r²SCAN predicts that ZrTiPt₂Si₂ (space group P4̄m2) ((100) in-plane biaxial strain of -2.4%) (remark: doubtful) has a static dielectric constant of 20.2. vdW-DF-C09 gives Rb₆Au₄BrCl (space group I4/mmm) (cell parameters taken from Cs₆Au₄BrCl) a calculated band gap of 0.93 eV.